Simulation summary

crystal; symmetry; functional; volume [Å³ per atom]
CdHgSSe; R3m; DFT-LDA; 25.9
AlGaN6Y4; R3; GGA-PBEsol; 15.0